Simulation summary

| Crystal | Space group | Theory | Cell volume per atom [Å3/atom] |
|---|---|---|---|
| AlV | P2₁/m | PBEsol | 13.9 |